Crystal	Symmetry	Theory	θD^el [K]
TaNiCu₂ intermetallic	P4mm	GGA-PBEsol	308.8